DFT results

Task: estimate the PET-OMAD-S+D3(BJ) (machine-learned potential) result for tetragonal H4NBr ([100] axis strained uniaxially by +1.5%).
Answer: energy relative to the unstrained structure 0.186 meV per atom and uniaxial tensile stress (negative in compression) 0.352 GPa

Task: estimate the CHGNet 0.3.0 (machine-learned potential) result for Pt3Al (Pm-3m) (+1.6% biaxial strain in the (110) plane, other dimensions held).
Answer: energy relative to the unstrained structure 9.836 meV per atom and average in-plane stress (tensile positive) 6.532 GPa

Task: estimate the PBEsol+D3 result for MgCdSSe (R3m, #160) ((0001) in-plane biaxial strain of -2.25%).
Answer: energy relative to the unstrained structure 7.827 meV per atom and average in-plane stress (tensile positive) -2.198 GPa

Task: estimate the PBEsol+D3 result for NaHS (sodium bisulfide) (I4/m, #87) ((001) in-plane biaxial strain of +1.2%).
Answer: energy relative to the unstrained structure 0.578 meV per atom and average in-plane stress (tensile positive) 0.718 GPa